Calculated properties

r2SCAN+rVV10 gives CoCp(CO)2 adsorbed on bare MgO(100) (coverage 0.71 per nm², intact) a net Bader charge on the adsorbate of -0.08 e and a vacuum level shift on adsorption of -0.61 eV.
r2SCAN ΔSCF on HSE06 geometries gives a Si atom (bonded to 2 O at 1.62 to 1.63 Å and 2 Ge at 2.36 Å; bonded to the added O; 0.4 Å into the Si0.75Ge0.25 from the Si0.75Ge0.25/SiO2 interface at the channel's lower face) at a Si dangling bond (backed by two Ge and one O) with added OH (charge 0; 0.4 Å into the amorphous SiO2 from the Si0.75Ge0.25/SiO2 interface at the channel's lower face) in a stack of HfO2/SiO2 on Si0.75Ge0.25(001) strained to Si (remark: atoms' shifts narrowly missed their lab check; one small model of the interface; the alloy is an ordered stand-in; the frozen core made Si's shifts 12% too large in test molecules) a core-level Si 2p binding-energy shift (relative to the same atom without the defect) of 0.49 eV.
r2SCAN+rVV10 gives a short-circuited Mo(110)/Hf0.5Zr0.5O2(001)/Mo(110) capacitor with a polar Pca2_1 film (8 cation planes thick, ordered alloy, bcc Mo strained to fit the film, abrupt single-domain model, polarization counted from cubic fluorite, with Pt in place of the metal of the electrode's first plane at its top interface, polarized away from the top interface, planes counted from the interface that the polarization points away from) (remark: not checked against measurements; an electrode reconstructed) a density of states at the Fermi level in cation plane 1 of 0.040 per eV per cation, a density of states at the Fermi level in cation plane 2 of 0.0027 per eV per cation, a density of states at the Fermi level in cation plane 3 of 0.00020 per eV per cation, a density of states at the Fermi level in cation plane 4 of 2.1e-05 per eV per cation, a density of states at the Fermi level in cation plane 5 of 4.2e-05 per eV per cation and a density of states at the Fermi level in cation plane 6 of 0.00055 per eV per cation.
HSE06 on r2SCAN geometries gives heavily iodine-doped ZnTe (F-43m, 1.1×10²¹ dopant atoms/cm³ on 6.25% of the tellurium sites) (periodic array of neutral dopants, at the undoped r2SCAN+rVV10 lattice, no spin-orbit coupling) (remark: not checked against measurements) an energy of the conduction valley at L relative to the band edge (undoped host) of 0.398 eV and a change on doping in the energy of the conduction valley at L relative to the band edge of 0.038 eV.
r²SCAN predicts that O interstitial migration in molybdenum phosphide (MoP) (space group P-6m2, #187) (remark: not checked against measurements) has a migration barrier for diffusion in three dimensions (without zero-point energy) of 2.36 eV and a migration barrier for diffusion in three dimensions (with zero-point energy) of 2.34 eV.
PW6B95-D3(BJ)//ωB97X-D3(BJ) gives the gas-phase protolysis Ru(Me-amd)2(CO)2 + HI → Ru(Me-amd)I(CO)2 + HMe-amd (HMe-amd: N,N'-dimethylacetamidine, Me-amd: N,N'-dimethylacetamidinate) (remark: the same calculation in ωB97M-V missed its lab check on activation energies) a transition-state enthalpy at 298 K (relative to the separated reactants, singlet path, step 2 of 2) of -43.5 kJ/mol.
GGA-PBEsol gives Ni substituting for Rh at the Σ3 (112)[1-10] symmetric tilt grain boundary in RhAl with the CsCl structure (one solute atom per 0.87 nm²) (remark: not checked against measurements) a segregation energy from a substitutional site in bulk RhAl (negative if bound) (most stable site) of -0.38 eV.
CCSD(T)//ωB97X-D3(BJ) predicts that the gas-phase dissociative electron attachment e⁻ + Co(CO)(NO)(NCMe) → Co(CO)(NO)⁻ + MeCN (NCMe: acetonitrile) (remark: not checked against measurements; some of this molecule's thresholds have a large triples correction) has a thermochemical threshold energy at 0 K of -0.12 eV.